Compound; Symmetry; Case; measured; Functional; Result
CGe5Si4SnZr; R3, no. 146; -; -; DFT (PBEsol); "reflectance at 589 nm 56.89 %; 589 nm refractive index 3.685; optical constant k at λ = 589 nm 3.499; 193 nm refractive index 0.867; optical constant k at λ = 193 nm 2.453"
AgS2V; P6_3/mmc, no. 194; -; -; WC; "reflectance at 589 nm 44.34 %; 589 nm refractive index 2.478; optical constant k at λ = 589 nm 2.390; 193 nm refractive index 1.144; optical constant k at λ = 193 nm 1.782"
S3Zr2; C2/m, no. 12; -; -; r2SCAN meta-GGA; "reflectance at 589 nm 32.26 %; 589 nm refractive index 1.406; optical constant k at λ = 589 nm 1.585; 193 nm refractive index 2.281; optical constant k at λ = 193 nm 1.706"
CrPbRh2; I4/mmm, no. 139; +2% biaxial strain parallel to (001), zero out-of-plane strain; -; DFT (PBEsol); "reflectance at 589 nm 63.86 %; 589 nm refractive index 3.358; optical constant k at λ = 589 nm 4.263; 193 nm refractive index 1.676; optical constant k at λ = 193 nm 2.102"
MoRu5; Cmmm, no. 65; pressure: 3 GPa; -; DFT (PBEsol); "reflectance at 589 nm 71.20 %; 589 nm refractive index 3.658; optical constant k at λ = 589 nm 5.394; 193 nm refractive index 0.751; optical constant k at λ = 193 nm 2.606"
AsRhTh; P-43m, no. 215; -; -; MS2; "reflectance at 589 nm 52.69 %; 589 nm refractive index 3.289; optical constant k at λ = 589 nm 3.068; 193 nm refractive index 1.268; optical constant k at λ = 193 nm 2.300"
Cu3PO4 (cuprous phosphate); P-43m, no. 215; -; -; LAK; "reflectance at 589 nm 12.61 %; 589 nm refractive index 2.066; optical constant k at λ = 589 nm 0.238; 193 nm refractive index 1.968; optical constant k at λ = 193 nm 0.733"
Ni4PtTi; F-43m, no. 216; pressure: 10 GPa; -; MGGAC; "reflectance at 589 nm 65.19 %; 589 nm refractive index 3.313; optical constant k at λ = 589 nm 4.412; 193 nm refractive index 0.906; optical constant k at λ = 193 nm 2.050"
Lu3Sb4Sc; Pm-3m, no. 221; -1.5% [111] uniaxial strain; -; DFT (PBEsol); "reflectance at 589 nm 44.58 %; 589 nm refractive index 3.586; 193 nm refractive index 1.536; optical constant k at λ = 193 nm 2.109"
SrMg2Pt; Cmcm; -; -; DFT (PBEsol); "reflectance at 589 nm 58.81 %; 589 nm refractive index 1.731; optical constant k at λ = 589 nm 3.058; 193 nm refractive index 0.813; optical constant k at λ = 193 nm 1.209"
In (indium metal); I4/mmm, no. 139; +3% [001] uniaxial strain; unstrained In (I4/mmm): refractive index = 1.29 (at 600 nm, 298 K); TM; "reflectance at 589 nm 91.21 %; 589 nm refractive index 0.937; optical constant k at λ = 589 nm 6.233; 193 nm refractive index 0.090; optical constant k at λ = 193 nm 1.790"
Al3LaPd2RhY2; Amm2, no. 38; -; -; DFT (PBEsol); "reflectance at 589 nm 54.09 %; 589 nm refractive index 2.536; optical constant k at λ = 589 nm 3.097; 193 nm refractive index 1.096; optical constant k at λ = 193 nm 1.827"
La2Mg5Si3; P4mm, no. 99; -; -; BEEF-vdW; "reflectance at 589 nm 53.73 %; 589 nm refractive index 3.532; optical constant k at λ = 589 nm 3.162; 193 nm refractive index 0.652; optical constant k at λ = 193 nm 2.075"
N2O6SbSr4Ta; Amm2, no. 38; -; -; TASK; "reflectance at 589 nm 11.10 %; 589 nm refractive index 1.999; optical constant k at λ = 589 nm 0.000; 193 nm refractive index 2.318; optical constant k at λ = 193 nm 0.983"
In4N3P; R3m, no. 160; -; -; r2SCAN meta-GGA; "reflectance at 589 nm 22.71 %; 589 nm refractive index 2.752; optical constant k at λ = 589 nm 0.408; 193 nm refractive index 1.938; optical constant k at λ = 193 nm 1.722"
Cu2PbZr; P6_3/mmc, no. 194; -; -; DFT (PBEsol); "reflectance at 589 nm 59.93 %; 589 nm refractive index 4.714; optical constant k at λ = 589 nm 3.796; 193 nm refractive index 1.349; optical constant k at λ = 193 nm 2.441"
GeNiOS; P4/nmm, no. 129; -; -; r2SCAN+rVV10; "reflectance at 589 nm 36.48 %; 589 nm refractive index 2.248; optical constant k at λ = 589 nm 1.899; 193 nm refractive index 1.858; optical constant k at λ = 193 nm 0.988"
CdGa2HfO6; P-6m2, no. 187; -; -; r2SCAN meta-GGA; "reflectance at 589 nm 10.94 %; 589 nm refractive index 1.974; optical constant k at λ = 589 nm 0.146; 193 nm refractive index 2.118; optical constant k at λ = 193 nm 0.867"
Ca3In3O14Sn2V; P321, no. 150; -; -; r2SCAN meta-GGA; "reflectance at 589 nm 18.25 %; 193 nm refractive index 1.737; optical constant k at λ = 193 nm 0.850"
Li2BaSiO4 (barium lithium orthosilicate); I-42m, no. 121; (100) biaxial strain, ε = +1%; -; G0W0+BSE; "reflectance at 589 nm 8.029 %; 589 nm refractive index 1.791"
TaP (tantalum monophosphide); I4_1md, no. 109; (100) biaxial strain, ε = -1.5%; -; DFT-LDA; "reflectance at 589 nm 48.78 %; 589 nm refractive index 4.160; optical constant k at λ = 589 nm 2.421; 193 nm refractive index 2.561; optical constant k at λ = 193 nm 2.646"
PtSe6SnTi; P3m1, no. 156; -1% [1-100] uniaxial strain; -; rev-vdW-DF2; "reflectance at 589 nm 45.83 %; 589 nm refractive index 3.504; optical constant k at λ = 589 nm 2.364; 193 nm refractive index 1.355; optical constant k at λ = 193 nm 2.118"
Ru2As3Bi; Pm; -; -; DFT (PBEsol); "reflectance at 589 nm 50.17 %; 589 nm refractive index 5.173; optical constant k at λ = 589 nm 1.848; 193 nm refractive index 1.160; optical constant k at λ = 193 nm 2.525"
Mg4ZrAg5; P4/mmm; -; -; WC; "reflectance at 589 nm 69.69 %; 589 nm refractive index 1.688; optical constant k at λ = 589 nm 3.879; 193 nm refractive index 0.851; optical constant k at λ = 193 nm 1.356"